## BiZrHf(110) surface (I4mm), film thickness 10.6 Å
r2SCAN results
workfunction: 3.78 eV

## GaIn2AsSb2 (I-4m2)
MACE-MPA-0 (machine-learned potential) results
volume: 31.9 Å^3/atom

## Zr4SiC2 (P21/m), neutral vacancy on the Zr sublattice (VZr) (4-fold site), 28-site supercell
HISS results
density of states within about 0.4 eV of the Fermi energy: 0.377 states/eV per atom

## CaFeO3 (Pnma), (100) surface, 10.5 Å film
r2SCAN results
magnetization M: 0.80 Bohr magnetons per atom